Calculated properties

* SnCuO2 in P4mm: DFT-LDA formation energy -1.0 eV/atom
* InAuO in P-42m: SevenNet-l3i5 (machine-learned potential) formation energy -0.3 eV/atom